{"formula": "GaAs", "sg": "F-43m", "case": "C on Ga's site at the As core of the Frank partial of vacancy type, Burgers vector 1/3⟨111⟩, line along ⟨110⟩, fault plane (111), lowest core structure found, one defect per 16.0 Å of line", "xc": "DFT-r2SCAN", "remark": "this method missed its lab check in Si; the clean core has a lower form, which was corrected for", "binding energy to the dislocation (positive = attractive) for a mid-gap Fermi level, charge state 0 at the core and +1 in the bulk [eV]": 1.26, "binding energy to the dislocation in charge state +1 (positive = attractive) [eV]": 1.03, "binding energy to the dislocation in charge state 0 (positive = attractive) [eV]": 1.63, "binding energy to the dislocation in charge state -1 (positive = attractive) [eV]": 1.85}
{"formula": "cubic Si", "sg": "Fd3̄m", "case": "interstitial Be at the 90° Shockley partial, Burgers vector 1/6⟨112⟩, line along ⟨110⟩, glide plane (111), core structure: glide set, with the single-period reconstruction, one defect per 15.4 Å of line", "xc": "DFT-r2SCAN", "remark": "this method missed its lab check; the clean core has a lower form, which was corrected for", "binding energy to the dislocation (positive = attractive) for a mid-gap Fermi level, charge state 0 at the core and +1 in the bulk [eV]": 1.02, "binding energy to the dislocation in charge state +2 (positive = attractive) [eV]": 0.56, "binding energy to the dislocation in charge state +1 (positive = attractive) [eV]": 0.72, "binding energy to the dislocation in charge state 0 (positive = attractive) [eV]": 1.18}
{"formula": "cubic SiC", "sg": "F4̄3m", "case": "interstitial Li at the C core of the Lomer edge dislocation, Burgers vector 1/2⟨110⟩, line along ⟨110⟩, glide plane (001), core structure: 5/7 ring, one defect per 12.3 Å of line", "xc": "DFT-r2SCAN", "remark": "this method missed its lab check in Si; the crystal between the cell's cores is strongly sheared", "Eb to the dislocation (Eb > 0 attractive), EF − E_VBM = 0.34 eV [eV]": 1.50, "Eb to the dislocation (Eb > 0 attractive), EF − E_VBM = 1.66 eV [eV]": 1.50}
{"formula": "cubic InP", "sg": "F4̄3m", "case": "Al on In's site at the In core of the 30° Shockley partial, Burgers vector 1/6⟨112⟩, line along ⟨110⟩, glide plane (111), core structure: glide set, with its core atoms paired along the line, one defect per 16.7 Å of line", "xc": "HSE06 on r2SCAN geometries", "remark": "the same calculation in r2SCAN missed its lab check in Si", "binding energy to the dislocation in charge state 0 (positive = attractive) [eV]": 0.14}
{"formula": "cubic Ta", "sg": "Im3̄m", "case": "interstitial F at the 1/2⟨111⟩ edge dislocation, b = 1/2⟨111⟩, ξ ∥ ⟨112⟩, (110) glide plane, defect repeated periodically every 8.0 Å along the line", "xc": "DFT-PBEsol", "remark": "the same calculation in r2SCAN missed its lab check", "segregation energy to the dislocation, sign chosen so that positive means attraction [eV]": 0.95}
{"formula": "cubic Ge", "sg": "Fd3̄m", "case": "Fe on Ge's site at the 30° Shockley partial, Burgers vector 1/6⟨112⟩, line along ⟨110⟩, glide plane (111), core structure: glide set, with its core atoms paired along the line, one defect per 16.1 Å of line", "xc": "DFT-r2SCAN", "remark": "this method missed its lab check in Si", "Eb to the dislocation (Eb > 0 attractive), EF − E_VBM = 0.09 eV [eV]": 0.62, "Eb to the dislocation (Eb > 0 attractive), EF − E_VBM = 0.23 eV [eV]": 0.62}